First-principles data

At the HISS + transition-state theory with a kT/h prefactor level, a pristine Si-O bond near the interface of nitrided SiO₂ on the Si(001) substrate (0.9 Å into the amorphous SiO2 from interface 1, total charge 0, reaction: among the atoms of Si-O + HF, a step that breaks F-H and forms Si-F and O-H) (remark: one path at one site in one model; a more direct path may be much lower; not checked against measurements) shows a lg(kf/s⁻¹), ZPE-corrected, at 125 °C of -9.2, a lg(kf/s⁻¹), ZPE-corrected, at 400 °C of 0.1, a zero-point-corrected log10 of the reverse reaction rate in s⁻¹ at 125 °C of 5.1 and a zero-point-corrected log10 of the reverse reaction rate in s⁻¹ at 400 °C of 8.5.